{"formula": "Lu2ScAlO6", "sg": "R3", "case": "neutral Lu vacancy (site 1 of 2), 40-atom cell", "xc": "mBEEF", "net spin moment of the cell [μB]": 3.001, "largest spin moment on one atom [μB]": 0.347}
{"formula": "LiTlCl4", "sg": "C2/m, #12", "case": "V_{Cl}[0] (next to 2 Li and 1 Tl), supercell of 36 atoms", "xc": "r2SCAN+D4", "remark": "doubtful", "net spin moment of the cell [μB]": 0.500, "largest spin moment on one atom [μB]": 0.136}
{"formula": "RbGeBr2I", "sg": "P2_1/m, #11", "case": "V_{Rb}[0], supercell of 30 atoms", "xc": "LDA", "net spin moment of the cell [μB]": 0.984, "largest spin moment on one atom [μB]": 0.201}
{"formula": "lanthanum(III) tungstate", "sg": "C2/c, #15", "case": "Bi_{W} (4-fold site), 1-in-6 replacement", "xc": "PBEsol", "net spin moment of the cell [μB]": 1, "largest spin moment on one atom [μB]": 0.188}
{"formula": "BaYF5", "sg": "P4/mmm", "case": "neutral Y vacancy, 28-atom cell", "xc": "PBEsol", "net spin moment of the cell [μB]": 3, "largest spin moment on one atom [μB]": 0.229}
{"formula": "rhombohedral LaAlO3", "sg": "R-3c", "case": "Er substituting for La, 1 in 8", "xc": "PBEsol", "net spin moment of the cell [μB]": 3, "largest spin moment on one atom [μB]": 2.815}
{"formula": "magnesium pyrovanadate", "sg": "C2/c, #15", "case": "Au_{Mg}, 1-in-8 replacement", "xc": "PBEsol", "net spin moment of the cell [μB]": 1, "largest spin moment on one atom [μB]": 0.410}
{"formula": "ordered W0.5Mo0.5S0.5Se1.5", "sg": "P2/m, #10", "case": "Bi_{Se} (site 3 of 3), 1-in-12 replacement", "xc": "rVV10", "remark": "doubtful: the moment doesn't fit the electron count, so bands are partly filled on this k-mesh", "net spin moment of the cell [μB]": 0.749, "largest spin moment on one atom [μB]": 0.103}
{"formula": "RuSn", "sg": "Pm-3m, #221", "case": "H_{i}[0], supercell of 32 atoms", "xc": "rVV10", "remark": "doubtful: the moment doesn't fit the electron count, so bands are partly filled on this k-mesh", "net spin moment of the cell [μB]": 0.878, "largest spin moment on one atom [μB]": 0.112}
{"formula": "Cs2GeI4", "sg": "I4/mmm, #139", "case": "V_{Ge}[0], supercell of 35 atoms", "xc": "r²SCAN", "remark": "doubtful: the moment doesn't fit the electron count, so bands are partly filled on this k-mesh", "net spin moment of the cell [μB]": 1.485, "largest spin moment on one atom [μB]": 0.098}
{"formula": "CsScHgF6", "sg": "P312, #149", "case": "O_{F}, with 16.7% oxygen", "xc": "WC", "net spin moment of the cell [μB]": 1, "largest spin moment on one atom [μB]": 0.799}
{"formula": "NaScP2S6", "sg": "Fdd2, #43", "case": "Mg_{Sc}, 1-in-4 replacement", "xc": "LDA", "remark": "doubtful", "net spin moment of the cell [μB]": 0.201, "largest spin moment on one atom [μB]": 0.025}